Computed values

compound	symmetry	case	functional	distance from N to its nearest atom (in the bulk, charge 0) [Å]	Löwdin charge of N (in the bulk, charge 0) [e]	relaxation volume (in the bulk, charge 0) [Å³]
BP	F-43m, No. 216	P-site N in the core of the 30° P-core Shockley partial, Burgers vector 1/6⟨112⟩, line along ⟨110⟩, glide plane (111), core structure: glide set, with its core atoms paired along the line, one defect per 12.8 Å of line	DFT (r2SCAN)	1.70	-0.29	-12.7